First-principles data

r2SCAN+rVV10 gives triclinic C6H14N2O10 [P-1, #2] a H–O nearest-neighbor distance of 0.97 angstrom, a C–H nearest-neighbor distance of 1.09 angstrom and an O–N nearest-neighbor distance of 1.22 angstrom. r²SCAN gives triclinic NiCu7Zn4 [P-1, #2] a Cu–Zn nearest-neighbor distance of 2.50 angstrom, a Ni–Zn nearest-neighbor distance of 2.50 angstrom and a NN Cu–Cu separation of 2.52 angstrom. r²SCAN gives tetragonal Sr2Pt4Ga3As [P-4m2, #115] a Pt–Ga nearest-neighbor distance of 2.53 angstrom, a Pt–As nearest-neighbor distance of 2.54 angstrom and a Sr–Ga nearest-neighbor distance of 3.33 angstrom. r²SCAN gives La2Rh3PtAs4 [P-4m2] a Rh–As nearest-neighbor distance of 2.45 angstrom, a Pt–As nearest-neighbor distance of 2.58 angstrom and a La–As nearest-neighbor distance of 3.27 angstrom. r²SCAN predicts that monoclinic K2Pu3O6 [C2/m, #12] has a Pu–O nearest-neighbor distance of 2.27 angstrom and a K–O nearest-neighbor distance of 2.85 angstrom. r2SCAN+rVV10 gives monoclinic Ba4PtSBr2 [P2/m, #10] a Ba–Pt nearest-neighbor distance of 3.07 angstrom, a Ba–S nearest-neighbor distance of 3.14 angstrom and a Ba–Br nearest-neighbor distance of 3.42 angstrom. r2SCAN+rVV10 gives C30H34O8 [P-1] a C–H nearest-neighbor distance of 1.08 angstrom, a C–O nearest-neighbor distance of 1.35 angstrom and a NN C–C separation of 1.36 angstrom. r2SCAN+rVV10 predicts that trigonal KSbTeSe [P3m1, #156] has a Sb–Se nearest-neighbor distance of 2.93 angstrom, a Sb–Te nearest-neighbor distance of 3.06 angstrom and a K–Se nearest-neighbor distance of 3.30 angstrom. r²SCAN gives warwickite-type MgGaO(BO3) a B–O nearest-neighbor distance of 1.33 angstrom, a Ga–O nearest-neighbor distance of 1.96 angstrom and a Mg–O nearest-neighbor distance of 1.98 angstrom. r²SCAN gives tetragonal YZnAl3 [I4mm, #107] a Zn–Al nearest-neighbor distance of 2.39 angstrom and an Y–Al nearest-neighbor distance of 3.16 angstrom. r²SCAN gives triclinic CsNH2 [P1, #1] a N–H nearest-neighbor distance of 1.02 angstrom and a Cs–N nearest-neighbor distance of 2.99 angstrom. r²SCAN gives tetragonal Ni15RhZn4 [P4/mmm, #123] a Ni–Zn nearest-neighbor distance of 2.48 angstrom, a NN Ni–Ni separation of 2.49 angstrom and a Ni–Rh nearest-neighbor distance of 2.51 angstrom. r²SCAN predicts that monoclinic Pb2TmSbO6 [C2/c, #15] has a Sb–O nearest-neighbor distance of 1.99 angstrom, a Tm–O nearest-neighbor distance of 2.17 angstrom and a Pb–O nearest-neighbor distance of 2.47 angstrom. r²SCAN predicts that Ti6CSb2 [I4/mmm] has a Ti–C nearest-neighbor distance of 2.13 angstrom and a Ti–Sb nearest-neighbor distance of 2.90 angstrom. r²SCAN gives orthorhombic Y3Al2Sn2 [Immm, #71] a NN Al–Al separation of 2.47 angstrom, an Al–Sn nearest-neighbor distance of 2.68 angstrom, an Y–Sn nearest-neighbor distance of 3.12 angstrom and an Y–Al nearest-neighbor distance of 3.17 angstrom. r²SCAN gives hexagonal PrCd2 [P6/mmm, #191] a NN Cd–Cd separation of 2.91 angstrom and a Pr–Cd nearest-neighbor distance of 3.41 angstrom. r2SCAN+rVV10 predicts that SrAu2GeS4 [I222] has a Ge–S nearest-neighbor distance of 2.24 angstrom, an Au–S nearest-neighbor distance of 2.32 angstrom and a Sr–S nearest-neighbor distance of 3.03 angstrom. r²SCAN gives monoclinic Sr2GdOsO6 [P2_1/c, #14] an Os–O nearest-neighbor distance of 1.97 angstrom, a Gd–O nearest-neighbor distance of 2.26 angstrom and a Sr–O nearest-neighbor distance of 2.53 angstrom. r2SCAN+rVV10 gives tetragonal K3AgSn3Se8 [P4/nbm, #125] a Sn–Se nearest-neighbor distance of 2.50 angstrom, an Ag–Se nearest-neighbor distance of 2.77 angstrom and a K–Se nearest-neighbor distance of 3.31 angstrom. r²SCAN predicts that Li8PuS6 [R-3] has a Li–S nearest-neighbor distance of 2.39 angstrom and a Pu–S nearest-neighbor distance of 2.70 angstrom. r²SCAN gives tetragonal Zr4MoAu3 [P4/mmm, #123] a Zr–Mo nearest-neighbor distance of 2.86 angstrom and a Zr–Au nearest-neighbor distance of 2.95 angstrom. r²SCAN gives NiPd2Pt5 [I4/mmm] a Ni–Pt nearest-neighbor distance of 2.71 angstrom, a NN Pt–Pt separation of 2.71 angstrom and a NN Pd–Pd separation of 2.75 angstrom. r²SCAN gives RbNa2SnF8 [P2/m] a NN F–F separation of 1.95 angstrom, a Sn–F nearest-neighbor distance of 1.97 angstrom, a Na–F nearest-neighbor distance of 2.24 angstrom and a Rb–F nearest-neighbor distance of 2.79 angstrom. r2SCAN+rVV10 gives C14H24Cl12MnN8Nb6 [Fm-3m] a C–H nearest-neighbor distance of 1.09 angstrom, a C–N nearest-neighbor distance of 1.16 angstrom, a Mn–N nearest-neighbor distance of 2.21 angstrom, a Nb–C nearest-neighbor distance of 2.25 angstrom and a Nb–Cl nearest-neighbor distance of 2.48 angstrom.